Q: What does MACE-MPA-0 (machine-learned potential) give for ScMn2Zn4 (space group I4/mmm) (remark: not the ground state)?
A: The minimum optical phonon frequency ω_min at the Γ point (imaginary modes negative) is 91.49 cm-1.